Calculated properties

YAuTe2 (#156) was studied in r2SCAN+rVV10, where its G-modulus equals 15 GPa and its Young's modulus equals 41 GPa.
Li3BS3 (#62) was studied in r2SCAN, where its G-modulus equals 13 GPa and its Young's modulus equals 34 GPa.
Within r2SCAN+U, ZnCo3Fe8O16 (#1) is found to have a G-modulus of 72 GPa and a Young's modulus of 193 GPa.
Nd2Fe4Rh13 (#160) was studied in r2SCAN, where its G-modulus equals 67 GPa and its Young's modulus equals 180 GPa.
YSc4Zr (#38) was studied in r2SCAN, where its G-modulus equals 33 GPa and its Young's modulus equals 83 GPa.
Within r2SCAN+rVV10, ordered GaAs0.75P0.25 (#215) is found to have a G-modulus of 50 GPa and a Young's modulus of 124 GPa.
Within r2SCAN, RaSi4O9 (#150) is found to have a G-modulus of 75 GPa and a Young's modulus of 186 GPa.
Within r2SCAN+U, W2O2(PO4)(P2O7) (#14) is found to have a G-modulus of 21 GPa and a Young's modulus of 55 GPa.
ordered MgSe0.5S0.5 (#156) was studied in r2SCAN+rVV10, where its G-modulus equals 18 GPa and its Young's modulus equals 49 GPa.
Ca5Al2Si3O14 (#15) was studied in r2SCAN, where its G-modulus equals 102 GPa and its Young's modulus equals 256 GPa.
A15 Mo3Os (#223) was studied in r2SCAN, where its G-modulus equals 129 GPa and its Young's modulus equals 340 GPa.
Within r2SCAN, Sc4BiSe2 (#63) is found to have a G-modulus of 34 GPa and a Young's modulus of 88 GPa.
Sm5Tl2 (#15) was studied in r2SCAN, where its G-modulus equals 17 GPa and its Young's modulus equals 45 GPa.
Within r2SCAN, ScNi3Pt4 (I4/mmm) is found to have a G-modulus of 86 GPa and a Young's modulus of 228 GPa.
Within r2SCAN, V5Au (#65) is found to have a G-modulus of 72 GPa and a Young's modulus of 187 GPa.
ZrGeO4 (#216) was studied in r2SCAN, where its G-modulus equals 18 GPa and its Young's modulus equals 50 GPa.